Ta4Nb3Mo4 in C2/m; DFT-r2SCAN; density of states at the Fermi level with spin-orbit coupling: 0.84 per eV per atom
Ca<sub>2</sub>RhSn<sub>2</sub> in C2/m; DFT-r2SCAN; density of states at the Fermi level with spin-orbit coupling: 0.59 per eV per atom
hexagonal GaMnPt; DFT-r2SCAN; density of states at the Fermi level with spin-orbit coupling: 0.31 per eV per atom
Ti2FeCoIr2In2 in P-4m2; DFT-r2SCAN; density of states at the Fermi level with spin-orbit coupling: 0.46 per eV per atom
Hf<sub>3</sub>ScTi<sub>2</sub> in P-62m; DFT-r2SCAN; density of states at the Fermi level with spin-orbit coupling: 0.61 per eV per atom; E<sub>coh</sub> (SOC): 5.20 eV atom⁻¹
CuHf<sub>6</sub>Zn<sub>5</sub> in Immm; DFT-r2SCAN; density of states at the Fermi level with spin-orbit coupling: 0.56 per eV per atom; E<sub>coh</sub> (SOC): 4.15 eV atom⁻¹
AuCaSn in Imm2; DFT-r2SCAN; density of states at the Fermi level with spin-orbit coupling: 0.32 per eV per atom
MoPt2-type VPt2 in Immm; DFT-r2SCAN; density of states at the Fermi level with spin-orbit coupling: 0.52 per eV per atom; E<sub>coh</sub> (SOC): 5.57 eV atom⁻¹